First-principles data

Tl2CoGe2O6 (space group C2221); PBE+U; volume per atom 17.0 A^3/atom